Computed values

1. powellite (calcium molybdenum oxide), O-site N: r²SCAN with HSE06 band edges (remark: further charges may be stable) emission width at 300 K (electron capture at charge 0) 0.65 eV
2. hexagonal diyttrium dioxide sulfide [P-3m1, #164], Y-site Zr: r²SCAN with HSE06 band edges emission width at 300 K (hole capture at charge 0) 0.58 eV